Calculated properties

gaseous Mo(CH3N(CH3)NH)I3 by ωB97M-V//ωB97X-D3(BJ) (remark: the singlet is spin-contaminated, so the true gap may be twice this) -> energy of the singlet relative to the triplet 31.7 kJ/mol
gaseous Re(SiH2Cl)Cl4 by ωB97M-V//ωB97X-D3(BJ) (remark: the singlet is spin-contaminated, so the true gap may be twice this; strong spin-orbit coupling is left out) -> energy of the singlet relative to the triplet 31.5 kJ/mol